RuNiPd4 (space group Amm2)
functional: PET-OMat-S (machine-learned potential)
lowest q = 0 optical phonon frequency ν_opt (minus sign if imaginary): 60.69 1/cm

GaAl4BSb6 (space group P3m1)
functional: LAK
computed energy band gap: 0.0 eV

Ca2Ir4InGe3 (space group P-4m2), -1.2% uniaxial strain along [001]
functional: r2SCAN meta-GGA
lattice constant a: 4.229 Å
lattice constant c: 10.43 Å
theoretical density: 10.53 g/cm3
mean nearest-neighbour distance: 2.623 Å
shortest center-to-vertex distance in the Ca coordination polyhedron: 3.216 Å
longest center-to-vertex distance in the Ca coordination polyhedron: 3.429 Å

Co2InGe (space group Fm-3m)
functional: BEEF-vdW
maximum site-projected spin moment: 0.786 μ_B

ordered Sb2S0.5Se0.5Te2, 2D form, -2% uniaxial strain along a shortest lattice vector
functional: revTPSS
remark: doubtful
E_vac − E_VBM: 4.9 eV

CoCu3C6N6 (space group P-31m), on the lattice of CoAg3C6N6
functional: PBEsol+U
computed Eg (direct): 3.195 eV

Mg6S3SeTe2 (space group Cm)
functional: r2SCAN meta-GGA
remark: doubtful
hole effective mass (harmonic mean over directions): 0.607 m₀

MoCr7 (space group I4/mmm), at 6 GPa
functional: HSE06 hybrid DFT
C33: 633.4 GPa
C44: 128.4 GPa
ν_VRH: 0.278
longitudinal sound speed in the polycrystalline material: 8.008 km/s
speed of sound (shear waves, polycrystal): 4.441 km/s
Debye temperature from elastic constants: 653.0 K

Cd6MnTe7 (space group R3m)
functional: r2SCAN meta-GGA
maximum site-projected spin moment: 4.446 μ_B

Zn2MoO4 (space group C2/c)
functional: r2SCAN meta-GGA
remark: doubtful: the cell may not be fully relaxed
lattice constant a: 7.853 Å

InGa4Al2Sb7 (space group R3m), -4.5% biaxial strain in the (0001) plane
functional: SCAN+rVV10
computed energy band gap: 0.0 eV

C10H6Cl2N2S2 (space group P-1), at 4 GPa
functional: evGW0@r2SCAN
computed energy band gap: 3.9 eV

ordered Sc0.5Ga2.5BN4 (space group P3m1)
functional: DFT (PBEsol)
electron effective mass m*: 0.86 m₀

Ti5W (space group Amm2)
functional: r2SCAN meta-GGA
enthalpy of formation: 0.1 eV/atom

Ru7Co (space group R-3m)
functional: DFT (PBEsol)
net spin moment: 0.2 μB/atom

Ca2CrO4 (space group I4/mmm)
functional: DFT (PBEsol)
electronic density of states near the Fermi level (within about 0.2 eV): 0.330 states/eV per atom
near-EF spin polarization: 86.08 %
maximum site-projected spin moment: 1.641 μ_B

ordered Ba0.5Sr0.5ZrO3 (space group Pmm2)
functional: DFT (PBEsol)
atomic volume: 14 Å³ per atom

CsBH2F2 (space group P1)
functional: DFT (PBEsol)
remark: doubtful
hole effective mass (harmonic mean over directions): 8.489 m₀

Cu2PtNiAl4 (space group P4/mmm)
functional: DFT-LDA
electronic density of states near the Fermi level (within about 0.4 eV): 0.238 states/eV per atom

FeCoGa (space group I4mm)
functional: SevenNet-0 (machine-learned potential)
remark: doubtful: it relaxed to a cell whose proportions differ from the given one's by over 8%
lowest q = 0 optical phonon frequency ν_opt (minus sign if imaginary): 152.8 1/cm

W2Ru2Cu3Ni (space group Fmmm)
functional: DFT (PBEsol)
electronic density of states near the Fermi level (within about 0.4 eV): 0.753 states/eV per atom

LaBiS (space group P4/nmm), -0.8% biaxial strain in the (001) plane
functional: r2SCAN meta-GGA
computed energy band gap: 0.0 eV

Ta2Co3Cu (space group R-3m)
functional: DFT (PBEsol)
C33: 449.4 GPa
C44: 102.2 GPa
ν_VRH: 0.295
longitudinal sound speed in the polycrystalline material: 5.605 km/s
speed of sound (shear waves, polycrystal): 3.022 km/s
Debye temperature from elastic constants: 433.5 K

Zr3S5Se (space group R3)
functional: r2SCAN+rVV10
computed Eg (direct): 1.599 eV